Computed values

4H-SiC, substitutional aluminum impurity at the silicon site next to a substitutional chlorine impurity at the carbon site (Al(Si)–Cl(C)), 4H, charge +2, sites Si[4 C, 1.88–1.89 Å] and C[4 Si, 1.89 Å] | DFT (r2SCAN) (remark: such values missed their lab check) | initial-state chemical shift of the silicon 2p binding energy for one atom 4.4 Å from the centre of the defect, referenced to the perfect lattice 1.11 eV
ZrSiO4 (I4_1/amd), substitutional fluorine impurity at the oxygen site next to a substitutional lanthanum impurity at the zirconium site (F(O)–La(Zr)), in the q = 0 charge state | DFT (r2SCAN) (remark: such values missed their lab check; the frozen core may make Si's shifts 10 to 20% too large) | initial-state chemical shift of the silicon 2p binding energy for one atom 2.8 Å from the centre of the defect, referenced to the perfect lattice 0.80 eV